First-principles data

Q: What does r2SCAN ΔSCF on r2SCAN+rVV10 geometries give for a surface Zr atom (bonded to 6 O; 1.8 Å below the adsorbate-free surface's top heavy atom) beside intact adsorbed GaEt3 on hydroxylated m-ZrO$_2$(-111) slab with 4.5 bridge-bonded OH per nm² of surface (θ = 0.75 nm⁻²) (remark: its lab check passed, but had no case like this; its calibration, in a metal, may not carry over; a bond of the surface opens; less sure for a transition metal in a compound)?
A: The Zr 3d5/2 core ionization energy (relative to the vacuum level of the surface with no adsorbate, calibrated using one experimental peak) is 186.12 eV.